When Cs3NaTe2 (Cmcm) is calculated with GGA-PBEsol, the net magnetization is 0.0 μ_B/atom.
When Ac2PtHg2Tl2In4 (P4/mmm) is calculated with r²SCAN, the theoretical density is 10.64 g/cc, the decomposition energy ΔE$_{d}$ (compound minus competing phases) is 49 meV/atom, the cohesive energy is 2.98 eV/atom and the N(E$_{F}$) is 0.47 per eV per atom.
When orthorhombic LiTlSe (No. 62) is calculated with r²SCAN, the computed E$_{g}$ is 1.5 eV.
We ran r²SCAN on monoclinic SrCuTeF (No. 11) and found that its mean refractive index change per unit pressure is 5.07 10⁻³ per GPa, its stress-optical constant C$_{max}$ is 21.8 per TPa and its highest AO figure of merit for longitudinal acoustic waves is 8.19 10⁻¹⁵ s³/kg.